Simulation summary

DFT-LDA predicts that non-centrosymmetric orthorhombic HfO2 (Pca2_1) with a cation-site Al fraction of 12.5%, a compensating O-site vacancy fraction of 3.12% and dopant clustering on adjacent sites (stress: 0, cell: Hf28Al4O62, polarization switching: homogeneous, path: via tetragonal) (remark: not checked against measurements; the tetragonal structure is distorted) has a switching barrier of 60.9 meV per formula unit, an energy of the reversed state relative to the start, with the dopants left in place of 48.7 meV per formula unit and a spontaneous polarization (half the charge switched along c) of 44.9 μC/cm².
DFT-LDA predicts that polar orthorhombic (Pca21) Hf0.5Zr0.5O2 with Ce on 6.25% of the cation sites (stress-free, one quasi-random Hf15Zr15Ce2O64 cell, uniform polarization reversal with oxygen crossing the cation planes, through Pbcm) (remark: not checked against measurements) has a switching barrier of 145.4 meV per formula unit, an energy of the reversed state relative to the start, with the dopants left in place of 0.1 meV per formula unit and a spontaneous polarization (half the charge switched along c) of 68.5 μC/cm².